First-principles data

threefold-coordinated Si atom (Si_2O≡Si•) near the interface of Al-doped HfO2/SiO2 on Si(001), 0.4 Å into the Si from interface 4, the lower (001) face of Si against SiO2, total charge 0, reaction: Si• + H2 → Si-H + H | RPBE (remark: one path at one site in one model; an end point may not be fully relaxed; the same calculation in HSE06 missed its lab check) | reaction energy from separated reactants to separated products 1.09 eV
Ge dangling bond back-bonded to three Ge atoms near the HfO2/Ge(001) interface, 0.7 Å into the Ge from interface 2, the lower (001) face of Ge against HfO2, total charge 0, reaction: Ge• + HF → Ge-F + H | DFT-HSE06 (remark: one path at one site in one model; an end point may not be fully relaxed; not checked against measurements) | reaction energy from separated reactants to separated products 1.11 eV
SiO2 layer on Si(001) (model no. 2), Si dangling bond (backed by three Si, a model of the Pb1 centre) near the interface, 1.1 Å into the Si from interface 2, total charge 0, reaction: Si• + H2 → Si-H + H | HISS (remark: one path at one site in one model; the same calculation in HSE06 missed its lab check) | reaction energy from separated reactants to separated products 1.15 eV
Ga dangling bond backed by two As atoms and one O atom near the Al2O3 interface with the cation-terminated (001) face of In0.5Ga0.5As, 0.5 Å into the In0.5Ga0.5As from interface 2, the lower cation-terminated (001) face of In0.5Ga0.5As against Al2O3, total charge 0, reaction: Ga• + H2 → Ga-H + H | r2SCAN+rVV10 (remark: one path at one site in one model; not checked against measurements) | reaction energy from separated reactants to separated products 1.62 eV
trivalent silicon defect (neighbors: 2 Ge + 1 Si) near the interface of Si-lattice-matched strained Si0.75Ge0.25(001) with a HfO2-on-SiO2 dielectric, 0.6 Å into the Si0.75Ge0.25 from interface 4, the lower (001) face of Si0.75Ge0.25 against SiO2, total charge 0, reaction: Si• + HF → Si-F + H | LC-ωPBE (remark: one path at one site in one model; not checked against measurements) | reaction energy from separated reactants to separated products 0.40 eV
Ge_2Si≡Ge• near SiO2 on relaxed Si0.25Ge0.75(001), 0.5 Å into the Si0.25Ge0.75 from interface 2, total charge 0, reaction: Ge• + H2 → Ge-H + H | HISS (remark: one path at one site in one model; the same calculation in HSE06 missed its lab check) | reaction energy from separated reactants to separated products 1.17 eV
Ge dangling bond back-bonded to three Ge atoms near the GeO2/Ge(110) interface, 0.9 Å into the Ge from interface 1, total charge 0, reaction: Ge• + H2 → Ge-H + H | LC-ωPBE (remark: one path at one site in one model; may include a change elsewhere in the stack; not checked against measurements) | reaction energy from separated reactants to separated products 1.19 eV
a Ga dangling bond (backed by two As and one O) near the interface of Al2O3 on Ga-terminated GaAs(001), 0.8 Å into the GaAs from interface 1, the upper cation-terminated (001) face of GaAs against Al2O3, total charge 0, reaction: Ga• + H2 → Ga-H + H | DFT-r2SCAN (remark: one path at one site in one model; not checked against measurements) | reaction energy from separated reactants to separated products 1.49 eV
SiO2 on Si0.75Ge0.25(110) coherently strained to Si, Si dangling bond (backed by three Si, a centre of the Pb family) near the interface, 0.7 Å into the Si0.75Ge0.25 from interface 2, total charge 0, reaction: Si• + H2 → Si-H + H | r2SCAN+rVV10 (remark: one path at one site in one model; the same calculation in HSE06 missed its lab check) | reaction energy from separated reactants to separated products 1.27 eV
a C dangling bond (backed by three Si, a C adatom on the hollow site) near the interface of SiO2 on the polar faces of 4H-SiC (model 3), 0.5 Å into the amorphous SiO2 from interface 1, the Si face, (0001), of 4H-SiC against SiO2, total charge 0, reaction: C• + H2 → C-H + H | RPBE (remark: one path at one site in one model; the same calculation in HSE06 missed its lab check) | reaction energy from separated reactants to separated products 0.06 eV
Ge dangling bond back-bonded to three Ge atoms near the Al2O3/Ge(001) interface, 0.6 Å into the Ge from interface 2, the lower (001) face of Ge against Al2O3, total charge 0, reaction: Ge• + HCl → Ge-Cl + H | DFT-HSE06 (remark: one path at one site in one model; not checked against measurements) | reaction energy from separated reactants to separated products 1.98 eV